Computed values

Compound & Case & Theory & Remark & Result \\
\hline
bare TiN(100) & reaction MoO2Br2 → MoO2Br* + Br* at a full inhibitor layer of acetylacetone (enol) (bound by Hacac → C5H7O2* + ½ H2; 3.4 per nm²), less one molecule per cell,, 1.78 nm² cell, gas at 10 Pa & transition-state theory on r²SCAN+rVV10 & not checked against measurements; from a constrained structure, not a true saddle; the top may be a constrained point on the way into the layer; with estimated vibrations & lg(k$_{rev}$/s⁻¹), T = 400 °C -13.7 \\
clean copper (111) surface & reaction Mn(iPr-amd)2 → C16H33MnN4* + H* (by C-H scission; Mn(iPr-amd)2 = bis(N,N'-diisopropylacetamidinato)manganese), cell footprint 1.48 nm², gas pressure set to 10 Pa & transition-state theory on optB88-vdW//r²SCAN+rVV10 & r2SCAN+rVV10 missed its lab check on sticking probabilities; crowded by its periodic images; with estimated vibrations & lg(k$_{rev}$/s⁻¹), T = 250 °C 7.2; log10 of the reactive uptake coefficient at 250 °C 0.0 \\
clean molybdenum (110) surface & reaction Mo(cht)(CO)3 → Mo(cht)(CO)2* + CO* (Mo(cht)(CO)3 = tricarbonyl(cycloheptatriene)molybdenum) at a full inhibitor layer of acetic acid (bound by AcOH → C2H3O* + O* + ½ H2; 3.9 per nm²), cell footprint 1.54 nm², gas pressure set to 10 Pa & transition-state theory on rev-vdW-DF2//r²SCAN+rVV10 & not checked against measurements; a spectator ligand has slipped on or left its metal; a structure isn't fully relaxed; from a constrained structure, not a true saddle; the top may be a constrained point on the way into the layer; with estimated vibrations & lg(k$_{rev}$/s⁻¹), T = 250 °C 2.8 \\
clean tungsten (110) surface & reaction Hf(MeCp)2Me2 → C14H19Hf* + H* (by C-H scission; Hf(MeCp)2Me2 = dimethylbis(methylcyclopentadienyl)hafnium) at a full inhibitor layer of butanethiol (bound by BuSH → C4H9S* + ½ H2; 6.1 per nm²), less one molecule per cell,, cell footprint 1.48 nm², gas pressure set to 10 Pa & transition-state theory on r²SCAN+rVV10 & not checked against measurements; a product has no bond to the surface, and might desorb; the reference layer relaxed to a lower form; with estimated vibrations & lg(k$_{rev}$/s⁻¹), T = 250 °C 1.5 \\
amorphous HfO2 with 6.7 OH per nm² & reaction [C2H5O]* + Hf(NEtMe)4 → NEtMe* + [C2H5O]Hf(NEtMe)3 (Hf(NEtMe)4 = tetrakis(ethylmethylamido)hafnium) at a full inhibitor layer of ethanol (bound by EtOH + OH* → C2H5O* + H2O; 5.9 per nm²), 1.19 nm² cell, gas at 10 Pa & transition-state theory on HSE06-D3(BJ)//r²SCAN+rVV10 & not checked against measurements; from a constrained structure, not a true saddle; one patch of a glass that a learned potential made; with estimated vibrations & lg(k$_{rev}$/s⁻¹), T = 250 °C -10.6; log10 of the reactive uptake coefficient at 250 °C -32.1 \\